DFT results

Within HSE06, Li3LaAt6 (space group C2) is found to have a computed largest energy gap near the Fermi level of 3.691 eV and a computed gap between the highest occupied and lowest unoccupied levels of 3.691 eV.
Within DD-r2SCANH, Sb replacing S (site 2 of 4) in Hf3SnS4Se4 (space group P3m1) (substituted fraction x = 1/12) (remark: doubtful) is found to have a computed largest energy gap near the Fermi level of 0.350 eV, a net spin magnetization integrated over the cell of 0.500 Bohr magnetons and a highest spin moment of any atom of 0.180 Bohr magnetons.
Within HSE06, a neutral O vacancy in ZnO (space group Pbca) (32-atom cell) is found to have a computed largest energy gap near the Fermi level of 2.950 eV and a computed gap between the highest occupied and lowest unoccupied levels of 2.950 eV. In experiments on undoped ZnO (adamantine, P63mc), the band gap is 3.3 eV (300 K).
Within PBEsol, Ge7SSe2Te4 (space group Cm) is found to have a computed largest energy gap near the Fermi level of 0.350 eV and a computed gap between the highest occupied and lowest unoccupied levels of 0.350 eV.
A neutral vacant N site (next to 2 Al, 1 Ga and 1 In) in ordered In0.125Ga0.25Al0.625N (space group P-4m2) (supercell of 32 atoms) was studied in HSE06, where its computed largest energy gap near the Fermi level equals 2.284 eV, its computed gap between the highest occupied and lowest unoccupied levels equals 0.642 eV, its net spin magnetization integrated over the cell equals 1 Bohr magnetons and its highest spin moment of any atom equals 0.051 Bohr magnetons.
Within MGGAC, Fe replacing Pd in a sheet of PdGeS3 (substituted fraction x = 1/4) (remark: doubtful) is found to have a computed largest energy gap near the Fermi level of 0.230 eV.
Within HSE06, Pt replacing Ge in Zr3GeO8 (space group I-42m) (substituted fraction x = 1/4) is found to have a computed largest energy gap near the Fermi level of 3.531 eV and a computed gap between the highest occupied and lowest unoccupied levels of 3.531 eV.
Within DD-r2SCANH, a neutral vacant S site in AlPS2Se2 (space group P222) (supercell of 24 atoms) is found to have a computed largest energy gap near the Fermi level of 3.346 eV and a computed gap between the highest occupied and lowest unoccupied levels of 3.346 eV.
Within HSE06, Mg8Cd8S4AsTe11 (space group C2) is found to have a computed largest energy gap near the Fermi level of 1.174 eV, a computed gap between the highest occupied and lowest unoccupied levels of 0.752 eV and a highest spin moment of any atom of 0.321 Bohr magnetons.
Within HISS, Bi substituting for As (site 6 of 7) in Ga5Al3PAs7 (space group P1) (1 in 14) is found to have a computed largest energy gap near the Fermi level of 1.993 eV and a computed gap between the highest occupied and lowest unoccupied levels of 1.993 eV.
A neutral Ti vacancy in TiMnO4 (space group P2/c) (24-atom cell) was studied in HSE06 (remark: not the ground state; doubtful), where its computed largest energy gap near the Fermi level equals 0.956 eV, its computed gap between the highest occupied and lowest unoccupied levels equals 0.956 eV, its net spin magnetization integrated over the cell equals 8 Bohr magnetons and its highest spin moment of any atom equals 2.663 Bohr magnetons.
A neutral vacant Ga site (site 3 of 3) in Ga3BN3P (space group P3m1) (supercell of 32 atoms) was studied in PBEsol (remark: doubtful: the moment doesn't fit the electron count, so bands are partly filled on this k-mesh), where its computed largest energy gap near the Fermi level equals 0.707 eV and its computed gap between the highest occupied and lowest unoccupied levels equals 0.000 eV.
Ir substituting for W in tetragonal WO3 (space group P4/ncc) (1 in 8) was studied in HSE06, where its computed largest energy gap near the Fermi level equals 0.620 eV, its computed gap between the highest occupied and lowest unoccupied levels equals 0.620 eV, its net spin magnetization integrated over the cell equals 3 Bohr magnetons and its highest spin moment of any atom equals 1.355 Bohr magnetons. In experiments on undoped WO3 (phase not stated), the band gap is 2.8 eV (indirect, approximate).
A neutral Ag antisite on the Na site in NaAg3S2 (space group Fd-3m) (supercell of 24 atoms) was studied in AM05, where its computed largest energy gap near the Fermi level equals 0.271 eV and its computed gap between the highest occupied and lowest unoccupied levels equals 0.271 eV.
Within HSE06, N replacing O (site 1 of 2) in LiGaMn2O6 (space group R3) (doped with 16.7% nitrogen) (remark: doubtful) is found to have a computed largest energy gap near the Fermi level of 1.834 eV, a computed gap between the highest occupied and lowest unoccupied levels of 1.834 eV, a net spin magnetization integrated over the cell of 5 Bohr magnetons and a highest spin moment of any atom of 3.016 Bohr magnetons.
B replacing Si in NaInSi2O6 (space group C2/c) (substituted fraction x = 1/8) was studied in HSE12s (remark: doubtful), where its computed largest energy gap near the Fermi level equals 3.465 eV.
ordered Ga0.5Al0.5Te0.375Se0.625 (space group P3m1) was studied in HSE06+D3(BJ), where its computed largest energy gap near the Fermi level equals 1.336 eV and its computed gap between the highest occupied and lowest unoccupied levels equals 1.336 eV.
Within r2SCAN-L, a neutral Te antisite on the Pb site (site 2 of 2) in Pb2TeO5 (space group P-1) (supercell of 32 atoms) is found to have a computed largest energy gap near the Fermi level of 1.878 eV and a computed gap between the highest occupied and lowest unoccupied levels of 1.878 eV.
Ge substituting for Al in InGa2AlAs4 (space group Pm) (1 in 4) was studied in mBJ, where its computed largest energy gap near the Fermi level equals 0.830 eV and its computed gap between the highest occupied and lowest unoccupied levels equals 0.000 eV.
CaSn4Se5 (space group Immm) was studied in r2SCAN+SOC (remark: doubtful: the k-points may have missed a band edge, or a crossing of bands), where its computed largest energy gap near the Fermi level equals 0.370 eV and its computed gap between the highest occupied and lowest unoccupied levels equals 0.370 eV.
A neutral vacant N site (site 4 of 6) in ScAl2N3 (space group P3m1) (supercell of 48 atoms) was studied in optPBE-vdW, where its computed largest energy gap near the Fermi level equals 1.388 eV and its computed gap between the highest occupied and lowest unoccupied levels equals 0.000 eV.
Within PBEsol, ordered AlTa0.5Nb0.5O4 (space group C2) is found to have a computed largest energy gap near the Fermi level of 2.771 eV and a computed gap between the highest occupied and lowest unoccupied levels of 2.771 eV.
Sc2MnTiO6 (space group R3) was studied in HSEsol, where its computed largest energy gap near the Fermi level equals 3.503 eV, its computed gap between the highest occupied and lowest unoccupied levels equals 3.503 eV and its highest spin moment of any atom equals 4.278 Bohr magnetons.
Within LDA, Mg replacing Bi in BiGaO3 (space group Pmc21) (substituted fraction x = 1/6) is found to have a computed largest energy gap near the Fermi level of 2.798 eV and a computed gap between the highest occupied and lowest unoccupied levels of 0.000 eV.